{"formula": "fcc Au", "xc": "PBE+D3(BJ)", "average DOS within approximately ±0.2 eV of the Fermi level [states/eV per atom]": 0.283, "average electron speed at the Fermi level [10⁵ m/s]": 13.46}